First-principles data

- KSn<sub>4</sub>P<sub>3</sub>O<sub>12</sub> (space group R3c): GGA-PBEsol (remark: doubtful: the result may have an error that comes from the set-up or the analysis) m<sub>e</sub>* 4.52 m_e